Calculated properties

Within SevenNet-0 (machine-learned potential), NbO8Ti2V (Pmmm) is found to have a lowest Γ-point phonon frequency excluding acoustic modes (imaginary reported as negative) of -160.7 cm-1.
potassium hexachlorotantalate(IV) (Fm-3m) (+3% uniaxial strain along [110]) was studied in r²SCAN, where its DOS within ~0.2 eV of EF equals 0.849 states/eV per atom, its ΔE vs. the undeformed cell equals 1.353 meV/atom and its uniaxial stress (tension positive) equals 0.548 GPa.
Mo3Se8W (Pmm2) (-0.75% biaxial strain in the (010) plane) was studied in rev-vdW-DF2, where its direction-averaged hole mass mh (harmonic mean) equals 1.038 mₑ, its ΔE vs. the undeformed cell equals 1.691 meV/atom and its mean in-plane normal stress in the tension-positive convention equals -1.663 GPa.
Within PBE+D3(BJ), Mo4S6SeTe (Pm) (at 2 GPa) is found to have a CBM effective mass of 0.68 mₑ.
Within LDA, lead zirconate (Amm2) (-0.8% biaxial strain in the (010) plane) is found to have a calculated bandgap energy of 2.5 eV.
Zr2TiN3 (C2/m) (C2/m order with 50% unlike pairs) was studied in BLYP (remark: doubtful: it includes the strain energy of another functional's geometry), where its total energy minus that of the C2/m configuration in which 44% of pairs are unlike equals 2.071 meV/atom.
copper aluminum ditelluride (I-42d) was studied in GGA-PBEsol (remark: without LO-TO splitting), where its highest phonon wavenumber at q = 0 (without LO–TO splitting) equals 323 cm-1.
Within r²SCAN, O6TeW (P4mm) is found to have a CBM effective mass of 0.25 mₑ.
Within LDA, a sheet of MoSe2 (-1.2% uniaxial strain in its plane, at right angles to a shortest lattice vector) (remark: without LO-TO splitting) is found to have a highest phonon wavenumber at q = 0 (without LO–TO splitting) of 360 cm-1.
Within PET-OMat-S (machine-learned potential), Mn3NCl3 (Pm-3m) is found to have a volume of 18 A^3/atom.
tantalum pentoxide (Pbam) (+3.6% shear strain between [100] and [010]) was studied in GGA-PBEsol, where its ΔE vs. the undeformed cell equals 2.116 meV/atom and its shearing stress equals 1.071 GPa.
Within MACE-MPA-0 (machine-learned potential), C3NbTaTi (P3m1) (+1.5% biaxial strain in the (10-10) plane) is found to have a ΔE vs. the undeformed cell of 9.392 meV/atom and a mean in-plane normal stress in the tension-positive convention of 8.986 GPa.
Within r²SCAN, GeO6Si2 (C2) (+0.5% biaxial strain in the (001) plane) is found to have a calculated bandgap energy of 5.5 eV.
In experiments on Si3N4 (amorphous), the electron mass is 0.5 m_e (film, approximate value). Within GFN1-xTB (tight binding), alpha-silicon nitride (P31c) (+3% biaxial strain in the (0001) plane) is found to have a CBM effective mass of 0.80 mₑ.
A 2D sheet of indium monosulfide was studied in HSE, where its E_vac − E_VBM equals 6.9 eV.
GeSn3Te4 (R3m) was studied in GGA-PBEsol, where its volume equals 30 A^3/atom.
Pb4SiSn (P3m1) was studied in GGA-PBE, where its cell parameter a equals 4.722 Å, its unit cell dimension c equals 23.78 Å, its mass per unit volume equals 7.055 g/cm³, its mean nearest-neighbour (NN) spacing equals 2.860 Å, its shortest Sn–neighbor distance in the first coordination shell equals 2.812 Å and its distance from tin to the furthest atom in its first coordination sphere equals 3.009 Å.
Within GGA-PBEsol, Ti2N2O (Cmc21) (+2% uniaxial strain along [100]) is found to have a cell parameter a of 10.22 Å, a lattice parameter b of 5.918 Å, a unit cell dimension c of 5.387 Å, a mass per unit volume of 2.847 g/cm³, a mean nearest-neighbour (NN) spacing of 1.849 Å and a shortest Ti–neighbor distance in the first coordination shell of 1.821 Å.
Within B3PW91, CdS2Zn (P3m1) is found to have a calculated bandgap energy of 2.7 eV.
C2Rh6ScSe2 (Pm) was studied in BLYP, where its formation energy per atom equals -0.2 eV per atom.
Hf2N3Ti (Immm) (-3% biaxial strain in the (010) plane) was studied in GGA-PBEsol, where its DOS within ~0.2 eV of EF equals 0.349 states/eV per atom, its ΔE vs. the undeformed cell equals 45.75 meV/atom and its mean in-plane normal stress in the tension-positive convention equals -24.53 GPa.
MnNi (R-3m) was studied in AM05, where its net magnetization equals 0.2 Bohr magnetons per atom.
GeSc2SeTe3 (Imm2) was studied in PBE0, where its calculated smallest direct gap equals 1.565 eV.
TaNb2N3 (P21/m) (-1% uniaxial strain along [001]) was studied in GGA-PBE, where its DOS within ~0.4 eV of EF equals 0.411 states/eV per atom.
Within GGA-PBEsol, CaO6SnZr2 (P4/mmm) (at 4 GPa) is found to have a volume of 14 A^3/atom.
Ca2HSb (P-6m2) (at 6 GPa) was studied in optB88-vdW, where its direction-averaged hole mass mh (harmonic mean) equals 0.975 mₑ.
NbP2Ta (Pmm2) (-1.5% biaxial strain in the (010) plane) was studied in r²SCAN, where its cell parameter a equals 3.280 Å, its lattice parameter b equals 3.372 Å, its unit cell dimension c equals 11.25 Å, its mass per unit volume equals 8.960 g/cm³, its mean nearest-neighbour (NN) spacing equals 2.514 Å and its shortest Nb–neighbor distance in the first coordination shell equals 2.510 Å.
CoNiIn2 (P4/mmm) was studied in LDA, where its volume equals 14 A^3/atom.
As2B4NP (P-42m) was studied in GFN1-xTB (tight binding), where its lowest Γ-point phonon frequency excluding acoustic modes (imaginary reported as negative) equals 207.0 cm-1.
C2HfTa (P4/mmm) was studied in GGA-PBE (remark: without LO-TO splitting), where its highest phonon wavenumber at q = 0 (without LO–TO splitting) equals 631 cm-1.
Within GGA-PBEsol, FeNiPt2 (P2/m) (on the lattice of FeCo2Ni) is found to have a DOS within ~0.2 eV of EF of 0.996 states/eV per atom, an average Fermi velocity of 3.733 10⁵ m/s, a spin polarisation of the electronic states near the Fermi level of -25.43 %, a largest local magnetic moment (spin contribution) of 2.321 μB, a ħω_p (directional average) of 7.675 eV and a ρ × λ (directional average) of 5.077 10⁻¹⁶ Ω m².
Within PBE+U, CsF6FeTl2 (Fm-3m) is found to have a volume of 21 A^3/atom.